DFT results

DFT (PBEsol) run on ordered LaIn0.5Ga0.5 (No. 123) finished: mean atomic volume = 27.5 A^3/atom
HISS run on La3Au2 (No. 167) finished: calculated E_gap = 0.00 eV
HSE06 hybrid DFT run on In3B2P5 (No. 123) (remark: doubtful: it includes the strain energy of another functional's geometry) finished: heat of formation = 0.60 eV per atom
rev-vdW-DF2 run on H8TiN2F6 (No. 164), P = 2 GPa finished: calculated E_gap = 4.84 eV
rev-vdW-DF2 run on Hf3PtSe8 (No. 164) finished: mean atomic volume = 24.1 A^3/atom
r2SCAN meta-GGA run on PtPdHgIn (Pmmm) finished: density = 14.52 g/cm³, mean distance to the closest neighbouring atom = 2.850 angstrom, average nearest-neighbor distance at the 12-coordinate Hg site = 2.937 angstrom
HSE06 hybrid DFT run on zircon scandium vanadate, -1.2% strain applied along the [001] axis finished: energy at which optical absorption first reaches 10 per micrometre = 5.261 eV, R(589 nm) = 12.92 %, n at 589 nm = 2.122, absorption index k at 589 nm = 0.000, n at 193 nm = 2.565, absorption index k at 193 nm = 1.050
DFT (PBEsol) run on ordered Pd2Ge0.5Si0.5 (No. 123) finished: mean atomic volume = 15.7 A^3/atom
r2SCAN meta-GGA run on Cs2LiMnI6 (No. 164) finished: mean atomic volume = 40.1 A^3/atom
DFT (PBEsol) run on silver selenide (No. 63) finished: lattice parameter a = 4.604 angstrom, unit-cell parameter b = 7.760 angstrom, c = 7.268 angstrom, density = 7.539 g/cm³, mean distance to the closest neighbouring atom = 2.533 angstrom; vs lab value: Ag2Se (P212121): density 8 g/cm³
r2SCAN+rVV10 run on ZnPtSn (F-43m) finished: mean atomic volume = 19.3 A^3/atom
PBEsol+DMFT run on TaMnPd6 (No. 123), P = 15 GPa finished: calculated E_gap = 0.00 eV
r2SCAN meta-GGA run on Sr2Cd2As3 (No. 12) finished: mean atomic volume = 26.6 A^3/atom
r2SCAN meta-GGA run on BeAg2GeS4 (No. 121), keeping the BeAg2SnS4 lattice finished: compression modulus = 52 GPa
DFT-LDA run on Cd6Cu (No. 148) (remark: doubtful: it relaxed to a cell whose proportions differ from the given one's by over 8%) finished: mean atomic volume = 18.4 A^3/atom
HSE06 hybrid DFT run on Ba2TaO4 (No. 139), -1.6% strain applied along the [001] axis finished: calculated E_gap = 0.00 eV
mBEEF run on PtCuO2 (No. 10) finished: calculated min. direct gap = 0.529 eV
RPA@r2SCAN run on GaB2NP2 (No. 156) finished: heat of formation = -0.53 eV per atom
r2SCAN+D3(BJ) run on C2H8ClN (No. 12) finished: heat of formation = -0.38 eV per atom
DFT-LDA run on Pd2AuAgSn4 (No. 164), [0001] axis strained by +1.5%, remaining dimensions unchanged finished: density of states N(E) averaged over approximately EF ± 0.2 eV = 0.373 states/eV per atom
sX-LDA run on HfNi2Si2 (I4/mmm), +1% uniaxial strain along [110] finished: density of states N(E) averaged over approximately EF ± 0.2 eV = 0.315 states/eV per atom
r2SCAN meta-GGA run on In2Al4P3Sb3 (No. 156), (0001) in-plane biaxial strain of -3% finished: calculated E_gap = 0.00 eV
HSE06 hybrid DFT run on BaSiP2O8 (C2/m) finished: calculated min. direct gap = 7.495 eV
DFT (PBEsol) run on ZnGa2GeO6 (No. 146), keeping the ZnIn2GeO6 lattice finished: compression modulus = 26 GPa